Calculated properties

r2SCAN predicts that Y2SeF4 in R-3m has a strongest infrared line of 189 cm-1, a strongest infrared line's intensity of 1167 km/mol, a total infrared intensity of 2731 km/mol and a highest polar longitudinal frequency of 469 cm-1.

r2SCAN predicts that GaInTeO$_{6}$ in P$\bar{3}$1c has a strongest infrared line of 519 cm-1, a strongest infrared line's intensity of 1921 km/mol, a total infrared intensity of 6132 km/mol and a highest polar longitudinal frequency of 754 cm-1.

PBEsol+U gives Ru$_{3}$Ba$_{4}$O$_{10}$ in Cmce a strongest infrared line of 632 cm-1, a strongest infrared line's intensity of 14803 km/mol, a total infrared intensity of 42934 km/mol and a highest polar longitudinal frequency of 745 cm-1.

r2SCAN gives LiTaO3 in P-1 a strongest infrared line of 341 cm-1, a strongest infrared line's intensity of 1207 km/mol, a total infrared intensity of 4709 km/mol and a highest polar longitudinal frequency of 809 cm-1.